Relaxed structures from a DFT study of the reaction N-TiI3* + NH3 → N-TiI2(NH2)* + HI (co-reactant's ligand exchange; following N-H* + TiI4 → N-TiI3* + HI; the grafted Ti is bonded to one N and two NH of the surface) on TiN(111), with a full layer of NH in the places of the next N

They can include metastable forms and reference structures, such as a clean host or a free molecule. Learned potentials proposed many of the starting structures, and made any amorphous part.

A slab (H13I2N49O12Ti49), relaxed in r2SCAN+rVV10 with the first 48 atoms held:
125
Lattice="10.3475 0 0 -5.1737 8.9612 0 0 0 25" pbc="T T F"
O 1.725 0 6
O 6.898 0 6
O -0.862 1.494 6
O 4.312 1.494 6
O 1.725 2.987 6
O 6.898 2.987 6
O -0.862 4.481 6
O 4.312 4.481 6
O -3.449 5.974 6
O 1.725 5.974 6
O -0.862 7.468 6
O 4.312 7.468 6
Ti 3.449 0 6.95
Ti 8.623 0 6.95
Ti 0.862 1.494 6.95
Ti 6.036 1.494 6.95
Ti -1.725 2.987 6.95
Ti 3.449 2.987 6.95
Ti 0.862 4.481 6.95
Ti 6.036 4.481 6.95
Ti -1.725 5.974 6.95
Ti 3.449 5.974 6.95
Ti -4.312 7.468 6.95
Ti 0.862 7.468 6.95
N 0 0 8.17
N 5.174 0 8.17
N 2.587 1.494 8.17
N 7.761 1.494 8.17
N 0 2.987 8.17
N 5.174 2.987 8.17
N -2.587 4.481 8.17
N 2.587 4.481 8.17
N 0 5.974 8.17
N 5.174 5.974 8.17
N -2.587 7.468 8.17
N 2.587 7.468 8.17
Ti 1.725 0 9.389
Ti 6.898 0 9.389
Ti -0.862 1.494 9.389
Ti 4.312 1.494 9.389
Ti 1.725 2.987 9.389
Ti 6.898 2.987 9.389
Ti -0.862 4.481 9.389
Ti 4.312 4.481 9.389
Ti -3.449 5.974 9.389
Ti 1.725 5.974 9.389
Ti -0.862 7.468 9.389
Ti 4.312 7.468 9.389
N 3.448 0.003 10.609
N 0.861 1.495 10.61
N 6.035 1.497 10.611
N -1.721 2.989 10.612
N 3.448 2.99 10.611
N 0.865 4.481 10.616
N 6.04 4.481 10.61
N -1.721 5.973 10.611
N 3.448 5.971 10.613
N 0.861 7.468 10.609
N 6.035 7.465 10.61
N 3.448 8.959 10.608
Ti 5.172 0.003 11.823
Ti 2.585 1.499 11.833
Ti 7.761 1.493 11.821
Ti 0.005 2.99 11.844
Ti 5.171 2.993 11.835
Ti -2.58 4.482 11.836
Ti 2.59 4.481 11.843
Ti 0.004 5.972 11.844
Ti 5.171 5.969 11.836
Ti -2.587 7.469 11.821
Ti 2.586 7.464 11.834
Ti 5.172 8.96 11.822
N 6.897 0.003 13.041
N 4.308 1.5 13.046
N 9.483 1.491 13.044
N 6.901 2.987 13.046
N -3.446 5.974 13.048
N -0.865 7.47 13.045
N 4.308 7.461 13.047
N -3.45 8.959 13.04
N 1.727 2.991 13.059
N -0.855 4.481 13.065
N 4.308 4.481 13.06
N 1.728 5.97 13.059
Ti 3.455 0 14.28
Ti 8.629 0.002 14.279
Ti 0.869 1.486 14.274
Ti 6.038 1.497 14.278
Ti -1.722 2.989 14.297
Ti 3.448 2.982 14.297
Ti 0.853 4.482 14.311
Ti 6.026 4.481 14.287
Ti -1.724 5.975 14.298
Ti 3.447 5.981 14.299
Ti -4.311 7.465 14.279
Ti 0.868 7.477 14.275
N 5.174 0.005 15.346
N 2.578 1.478 15.339
N 7.76 1.492 15.35
N -0.008 2.968 15.349
N 5.187 2.986 15.343
N 5.187 5.977 15.343
N -2.587 7.47 15.35
N 2.579 7.485 15.338
N 5.174 8.957 15.345
N 7.757 4.481 15.355
N -0.007 5.993 15.351
N 2.589 4.48 15.471
H 5.165 0.038 16.362
H 2.617 1.43 16.355
H 7.745 1.46 16.365
H 0.054 2.834 16.354
H 5.198 2.917 16.359
H 7.691 4.476 16.368
H 5.194 6.041 16.359
H 0.052 6.126 16.356
H -2.601 7.5 16.365
H 2.616 7.525 16.355
H 5.163 8.927 16.361
Ti 2.59 4.461 17.288
H -0.054 4.473 17.457
N 0.828 4.453 17.951
I 3.728 2.415 18.609
I 3.701 6.519 18.608
H 0.675 4.446 18.954
